DFT results

compound, space group, functional, shear modulus [GPa], Young's modulus [GPa], experiment
LuMnB2, Pnma, r2SCAN meta-GGA, 133, 299, -
TiO2, C2/m, r2SCAN meta-GGA, 64, 174, "TiO2 (rutile, P42/mnm): shear modulus = 112.44 GPa (single crystal, 298 K, Hill average from single-crystal constants, ultrasonic pulse); TiO2 (tetragonal): Young's modulus = 280 GPa"
Ni3InSnS2, P2/m, r2SCAN meta-GGA, 39, 102, -
tetragonal InSr2O3Cl, P-42_1m, r2SCAN+rVV10, 39, 102, -
monoclinic Ca2EuB2O6, C2/c, r2SCAN meta-GGA, 33, 88, -
tetragonal Fe3LaBa2O8, P4/mmm, r2SCAN meta-GGA, 70, 180, -
monoclinic Nb8Ba5K2O26, C2/m, r2SCAN meta-GGA, 33, 81, -
orthorhombic ReZr3N6, Cmc2_1, r2SCAN meta-GGA, 80, 209, -
orthorhombic VTa2Li3O6, Cmcm, r2SCAN meta-GGA, 118, 289, -
monoclinic BiCa2SbO6, P2_1/c, r2SCAN meta-GGA, 63, 164, -
Cs3Ga13As10, R-3, r2SCAN meta-GGA, 38, 91, -
trigonal Th6GdPb4LiCl36, P-3, r2SCAN+rVV10, 8, 21, -
monoclinic Zr5N6, C2/m, r2SCAN meta-GGA, 131, 328, -
orthorhombic Cu3Zr3GeSi2, Fmmm, r2SCAN meta-GGA, 95, 234, -
orthorhombic Ga2Os, Fddd, r2SCAN+rVV10, 112, 284, -
MgTa2C3, C2/m, r2SCAN meta-GGA, 183, 440, -
BaReF6, R-3m, r2SCAN meta-GGA, 25, 65, -
tetragonal Au3Ti, I4/mmm, r2SCAN meta-GGA, 45, 123, -
Co3Ni2Pt, C2/m, r2SCAN meta-GGA, 91, 240, -
HoTaO4, P2/c, r2SCAN meta-GGA, 79, 204, -
tetragonal Bi2Ta16HfK, P4mm, r2SCAN+rVV10, 46, 124, -
trigonal Hf2Sc6Mg3Te16, P-3m1, r2SCAN+rVV10, 21, 53, -
monoclinic V3Mg2BiO12, C2/c, r2SCAN+U, 47, 116, -
tetragonal Al4ZnNb10, P4_2/mnm, r2SCAN meta-GGA, 88, 224, -